DFT results

crystal & symmetry & case & functional & result & expt. \\
\hline
CoNiGe & P6$_3$/mmc & - & r2SCAN meta-GGA & calculated E$_{gap}$ 0.0 eV & - \\
LiScTiO$_4$ & Imma & - & a learned potential, harmonic, on a structure that the potential relaxed and DFT didn't & lowest zone-center optical phonon frequency (MLIP, imaginary shown as negative) -96 cm-1; ω$_{max}$(Γ) (MLIP, no LO-TO splitting) 650 cm-1; MLIP-predicted frequency of the softest cell-doubling mode (negative for an unstable mode) -85 cm-1; largest imaginary phonon frequency from a machine-learning potential (given as negative, 0 if none) -96 cm-1; highest phonon frequency from a machine-learned interatomic potential 782 cm-1 & - \\
Rb$_2$C$_6$I & P-3m1 & - & r2SCAN meta-GGA & magnetic moment per atom 0.0 μB per atom & - \\
VMoCl$_4$ & P2/c & - & r2SCAN+U+rVV10 & crystal density 3.33 g/cm3; energy relative to the most stable decomposition products 131 meV per atom & - \\
VFe3GeTe2 & P63/mmc & - & r2SCAN+rVV10 & crystal density 7.41 g/cm3; energy relative to the most stable decomposition products 147 meV per atom; E$_{coh}$ per atom 4.25 eV/atom; DOS at the Fermi level 0.41 per eV per atom & - \\
Ti$_2$Si$_2$O$_7$ & C2/m & - & r2SCAN meta-GGA & crystal density 3.62 g/cm3; energy relative to the most stable decomposition products 42 meV per atom; E$_{coh}$ per atom 6.55 eV/atom & - \\
Zr2FeH5 & I4/m & - & r2SCAN meta-GGA & magnetic moment per atom 0.0 μB per atom & - \\
LiPdSn4 & I4/mcm & - & r2SCAN meta-GGA & G-modulus 24 GPa; elastic modulus 64 GPa & - \\
K2CrSe2 & Cmc21 & - & DFT (PBE) & crystal density 3.22 g/cm3; E$_{coh}$ per atom 3.03 eV/atom & - \\
MnInAs & P4/nmm & - & DFT (PBE) & formation energy 0.0 eV/atom & - \\
KLiNi$_2$O$_4$ & Cmcm & - & r2SCAN+U & atomic volume 10 Å3/atom & - \\
Tb(OH)$_3$ & P2/m & - & r2SCAN meta-GGA & crystal density 3.69 g/cm3; energy relative to the most stable decomposition products 219 meV per atom & Tb(OH)3 (hexagonal, P63/m): density 5660 kg/m³ \\
CsCd2 & I4/mmm & - & r2SCAN meta-GGA & formation energy 0.0 eV/atom & - \\
BeSiN2 & Pmc21 & - & r2SCANh & magnetic moment per atom 0.0 μB per atom & - \\
ScPd$_2$ & Immm & - & r2SCAN meta-GGA & atomic volume 17 Å3/atom & - \\
Cd3Pt4Tb & #139 & - & r2SCAN meta-GGA & formation energy -0.6 eV/atom & - \\
CsNi2Te2 & I4/mmm & - & DFT (PBE) & atomic volume 27 Å3/atom & - \\
Mn$_2$SiSe$_4$ olivine & - & - & r2SCAN+rVV10 & crystal density 4.78 g/cm3; energy relative to the most stable decomposition products -1 meV per atom; E$_{coh}$ per atom 3.97 eV/atom & density 4.66 g/cm³ (orthorhombic, X-ray density) \\
YAcCl$_6$ & P-6 & - & r2SCAN+rVV10 & magnetic moment per atom 0.0 μB per atom & - \\
TaW4SiB2 & C2/m & no spin & DFT (PBE) & formation energy -0.4 eV/atom & - \\
Mo$_2$O$_3$ & R-3c & - & r2SCAN+U & formation energy -1.9 eV/atom & - \\
RbNi$_3$AlO$_8$ & R-3m & - & r2SCAN+rVV10 & K$_0$ 67 GPa & - \\
CsNa$_3$O$_2$ & R-3m & - & rev-vdW-DF2 & atomic volume 19 Å3/atom & - \\
RbPaSe$_3$ & R-3m & - & DFT (PBEsol) & formation energy -1.3 eV/atom & - \\